compound & space group & case & method & long-wavelength refractive index n$_{∞}$ averaged over polarisation directions \\
\hline
rhombohedral LaYAl$_{2}$O$_{6}$ & R32 & +3.6% uniaxial strain along [11-20] & r2SCAN & 2.036 \\